DFT results

NaLa4Pd15 (R3m) / r2SCAN / average volume per atom: 19 Å³ per atom
NiIrSb(21-31) slab (No. 194), nonmagnetic calculation / r2SCAN (remark: perhaps lowered by a distortion) / surface energy per unit area: 0.6 J m-2
In2VO4(PO4) (No. 38) / r2SCAN / shear elastic modulus: 49 GPa / Young's modulus of elasticity: 125 GPa
Sc5Al3 (No. 193) / r2SCAN / density ρ: 2.89 g/cm3 / signed distance to the hull of all other phases (positive above): 66 meV atom⁻¹ / E_coh: 4.20 eV/atom / total density of states (TDOS) at EF: 1.23 per eV per atom
Mn5Ge4O18 (No. 113) / r2SCAN (remark: the magnetic order is undecided) / largest local moment: 2.44 Bohr magnetons / saturation magnetization: 0.00 T / energy by which FM order is favored over the best competing order: -50 meV per magnetic atom
CdBeTe2 (No. 33) / r2SCAN+rVV10 / total magnetic moment per atom: 0.0 μB per atom
ThTi2O6 (No. 15), nonmagnetic calculation / HSE06 / computed energy band gap: 5.0 eV
HfGe2 (No. 70) / r2SCAN / compression modulus: 123 GPa
BaLu2Hf4S12 (Cmcm) / r2SCAN+rVV10 / average volume per atom: 25 Å³ per atom
Ta35WN18 (P1), (1-10) surface / r2SCAN / surface energy per unit area: 2.9 J m-2
CuV3O9 (No. 15) / r2SCAN / compression modulus: 44 GPa
LaScHf2N4 (R-3m) / r2SCAN / density ρ: 9.62 g/cm3 / signed distance to the hull of all other phases (positive above): -1 meV atom⁻¹ / E_coh: 6.93 eV/atom / total density of states (TDOS) at EF: 0.27 per eV per atom
Rb4Tl2PbHg8CdS16 (No. 22) / r2SCAN+rVV10 (remark: without LO-TO splitting) / highest-frequency Γ mode without LO–TO splitting: 362 cm⁻¹
Sc3RhS6(001) slab (No. 15), slab: large / the study of adsorption in HSE06 (starting from r2SCAN+D4's structures) / HSE06 adsorption energy of H: -0.03 eV
ScH2Br (No. 14), neutral missing Sc atom (v_{Sc}) / r2SCAN / ΔM_tot per vacancy: 1 Bohr magnetons
Zr2NbCo4Ge2Si2 (No. 71) / r2SCAN / shear elastic modulus: 115 GPa / Young's modulus of elasticity: 283 GPa
La3Cu3Sn2Se2 (I213) / r2SCAN / high-frequency dielectric constant ε∞ (r2SCAN): 22.99
Cs7Sr4Ta6O20 (No. 139) / r2SCAN+rVV10 / density ρ: 4.47 g/cm3 / signed distance to the hull of all other phases (positive above): 1 meV atom⁻¹ / E_coh: 6.09 eV/atom / total density of states (TDOS) at EF: 0.15 per eV per atom
P15S2 (No. 14) / r2SCAN+rVV10 / E_form: 0.0 eV/atom
Co2TaSi (No. 225) / r2SCAN / E_form: -0.4 eV/atom
LuTh2SiC (No. 63) / r2SCAN / compression modulus: 88 GPa
Cu6Zn7Al4Se8S8 (No. 1) / r2SCAN / E_form: -0.8 eV/atom
Y4O3N2(130) slab (No. 63) / r2SCAN / surface energy per unit area: 1.2 J m-2
GeMo2Te4Cl2 (P-3m1) / HSE06 / computed energy band gap: 1.2 eV